{"compound": "InGaZnO4 (amorphous)", "system": "H atom (neighbours Ga at 1.69 Å (which has 4 O), In at 2.21 Å (5 O); nearest O at 2.42 and 2.55 Å) at an O vacancy holding two H (charge +2; as one H on metal and a hydroxyl; the missing O was bonded to 1 In and 2 Ga; nearest metals Ga at 1.9 Å, Ga at 2.1 Å, In at 2.3 Å, Zn at 2.9 Å and Zn at 3.1 Å)", "method": "LAK on r²SCAN geometries", "remark": "such values missed their lab check, which had only other elements; a learned potential made the glass; includes a lasting rearrangement of the glass", "²H NMR quadrupolar coupling parameter C_Q [MHz]": 0.057, "η (EFG)": 0.23}